Computed values

Hf2S in P-3m1 by r2SCAN (remark: metallic, and in good metals electrons carry most of the heat) -> electronic heat conductivity λ_e at 300 K by the Wiedemann–Franz–Lorenz law 32 W/m-K, Pugh's ratio B/G 2.08, compressional wave velocity 4.52 km s⁻¹, speed of sound (transverse waves) 2.45 km s⁻¹, average acoustic velocity 2.73 km s⁻¹, Debye temperature T_D 303 K, minimum lattice thermal conductivity 0.73 W/m-K
La2Sc2Ge2O in I4/mmm by r2SCAN -> shear modulus of elasticity 55.1 GPa, E 135 GPa, Poisson ratio 0.22, crystallographic density D_x 5.73 g/cc, hydrostatic bulk modulus 79.5 GPa, universal anisotropy index A^U 0.37
LiTaO3 in P4/mbm, No. 127 by r2SCAN -> ΔE_hull 104 meV per atom, cohesive energy of the solid 6.45 eV/atom, crystallographic density D_x 6.91 g/cc, ΔE_f with SOC -2.839 eV/atom [observed: LiTaO3 (R3c): density = 7.35 g/cm³ (powder, 293 K); LiTaO3 (hexagonal, R3c): formation enthalpy = -1419.2 kJ/mol (298 K)]
V4As3 in C2/m, No. 12 by r2SCAN -> interband imaginary permittivity ε″ at 3 eV 13, interband imaginary permittivity ε″ at 5 eV 11
wurtzite BeSe by r2SCAN -> electron effective mass for density of states calculations 0.69 m_e, CB effective density of states at 300 K 1.5e+19 cm⁻³, gap to the next-higher conduction band 3.83 eV, m_h 0.81 m_e, valence band DOS mass 1.3 m_e, 300 K effective density of valence-band states N_V 3.8e+19 cm⁻³
Mn3Rh4Sn in I4/mmm, No. 139 by r2SCAN -> λ_dip (reflectance) 420 nm, reflectivity at the dip wavelength 40 %
RbLiTlF5 in C2/c, No. 15 by r2SCAN -> avg. Bader charge (Rb) 0.92 e, avg. Bader charge (Li) 0.92 e, avg. Bader charge (Tl) 1.95 e, avg. Bader charge (F) -0.76 e
BaRh2Sn3 in Cmcm, No. 63 by r2SCAN -> V_zz at the Ba nucleus 6.75 ×10²¹ V/m², EFG asymmetry parameter η at the Ba site 0.90, abs(C_Q) for Ba 38.5 MHz, highest NQR transition frequency for Ba 21.7 MHz, V_zz at the Rh nucleus -3.59 ×10²¹ V/m², EFG asymmetry parameter η at the Rh site 0.44